compound, system, theory, remark, IR intensity per cell with the field normal to the surface [km/mol]
OH-terminated α-cristobalite SiO₂(101) with 4.9 single Si-OH groups per nm², "band of the Si-O stretch of OH bonded to Hf and Si (one mode per cell) at the reacting site after the step O-H* + Hf(NEt2)4 → O-Hf(NEt2)3* + HNEt2, lateral cell size 1.6 nm²", r2SCAN+rVV10, not checked against measurements; the product may have lower forms, 120
clean (2 × 1) Si(001) surface, "band of the wag of AsH2 bonded to Si (one mode per cell) at the reacting site after the step AsH3(g) → AsH2* + H* (at the two atoms of one dimer (bare Si and bare Ge)), lateral cell size 2.4 nm²", r2SCAN+rVV10, not checked against measurements; the product may have lower forms, 4.9
a-InGaZnO₄ terminated by OH at an areal density of 6.9 nm⁻², "band of the symmetric Mo-O stretch of O bonded to Mo (one mode per cell) at the reacting site before the step O-H* + O-MoO2Cl* → (O)2MoO2* + HCl (earlier: MoO2Cl2 binds at O-H and loses Cl as HCl), lateral cell size 1.2 nm²", GGA-PBEsol, "not checked against measurements; one small patch, and a learned potential made the glass", 37